We ran r2SCAN meta-GGA on the Th-Mg compound Th6Mg23 (Fm-3m) and found that its vibrational free energy at 50 K is 31 meV per atom, its vibrational free energy at 100 K is 26 meV per atom, its vibrational free energy at 200 K is 7 meV per atom, its vibrational free energy at 298 K is -24 meV per atom, its vibrational free energy at 600 K is -161 meV per atom and its vibrational free energy at 1000 K is -401 meV per atom.
We ran r2SCAN meta-GGA on Cs2IrTe3O12 (C2/m) (at 600 K) and found that its frequency below which phonons contribute 50% of κL in 100 nm grains is 80 cm⁻¹ and its frequency below which phonons contribute 90% of κL in 100 nm grains is 301 cm⁻¹.
When zinc metavanadate (Pbcn) (temp. 600 K) is calculated with r2SCAN meta-GGA, the κL along a in a single 100 nm grain is 1.8 W/m·K, the phonon thermal conductivity in the b direction inside one 100 nm grain is 1.6 W/m·K and the c-axis lattice thermal conductivity of a single 100 nm grain is 2.8 W/m·K.
When Ti3SnO8 (P2) is calculated with r2SCAN meta-GGA, the largest ωLO among the polar modes is 827 cm⁻¹.